Computed values

Formula, Space group, System, Functional, Electron affinity χ [eV]
LaCrO3, R-3c, "(11-20) surface, ending in 2 O over O, from the bulk band edges", HSE06, 1.85
AlBa3FO4(011) surface, #62, "F-terminated, with Ba beneath, from the bulk band edges", r2SCAN, -1.07
MoO5SiSr(11-1) surface, #15, "O-terminated, with Mo beneath, from the bulk band edges", r2SCAN+U, 2.86
Be3Se4Zn(310) surface, #215, "terminated by Be (out of Be2Se2), with Se (out of ZnBeSe2), Be2Se (out of Be2Se2), BeSe2 (out of ZnBeSe2) and Be2Se2 beneath, from the bulk band edges", r2SCAN, 3.04
Br2Hg2S2Sn(100) surface, #14, "Br-terminated, with Hg beneath, from the bulk band edges", HSE06, 3.73
CaFSbZn(102) surface, #129, "ZnF-terminated, with Sb beneath, from the bulk band edges", r2SCAN, 3.22
Ba2NaO6Re(100) surface, #225, "O-terminated, with 2 Ba beneath, from the bulk band edges", HSE06, 2.44
AgGaGeSe4(001) surface, #82, "Ge-terminated, with 2 Se beneath, from the bulk band edges", HSE06, 3.72